Within r2SCAN, a neutral O vacancy in Ba5Ga6O14 (Cmc21) is found to have a ΔM_tot per vacancy of 0.00 μB.

Within r2SCAN+rVV10, a neutral Cu vacancy in CuCdAlTe3 (Cm) is found to have a ΔM_tot per vacancy of 0.00 μB.

Within r2SCAN, a neutral zinc vacancy in Zn₃PdSr₄ (Pmm2) is found to have a ΔM_tot per vacancy of 1 μB.

Within r2SCAN, a neutral nitrogen vacancy in Zr₃CaN₄ (Pm-3m) is found to have a ΔM_tot per vacancy of 0.00 μB.

Within r2SCAN, a neutral strontium vacancy in Al₄Ag₄Sr₃ (Immm) is found to have a ΔM_tot per vacancy of 0.00 μB.

A neutral copper vacancy in Cu₂AgPS₄ (Pmn2₁) was studied in r2SCAN, where its ΔM_tot per vacancy equals 0.00 μB.

A neutral cadmium vacancy in GaCd₂AgTe₄ (I-4) was studied in r2SCAN+rVV10, where its ΔM_tot per vacancy equals 0.00 μB.

A neutral O vacancy in LiBa3Ru2O9 (Cmcm) was studied in r2SCAN, where its ΔM_tot per vacancy equals 0.06 μB.

A neutral Lu vacancy in BaLu2O4 (Cmcm) was studied in r2SCAN, where its ΔM_tot per vacancy equals 1 μB.

A neutral tellurium vacancy in Y₂BaTe₄ (Pnma) was studied in r2SCAN+rVV10, where its ΔM_tot per vacancy equals 1.02 μB.

Within r2SCAN, a neutral oxygen vacancy in InY₃O₆ (R-3) is found to have a ΔM_tot per vacancy of 0.00 μB.

Within r2SCAN+rVV10, a neutral Sn vacancy in Pt2CuSn4 (R-3m) is found to have a ΔM_tot per vacancy of 0.00 μB.